First-principles data

| formula | symmetry | method | exfoliation energy [meV/Å^2] |
|---|---|---|---|
| MnGe2Se4 | C2/m | r2SCAN+rVV10 | 15.9 |
| trigonal BrEuGe | #164 | r2SCAN+rVV10 | 12.9 |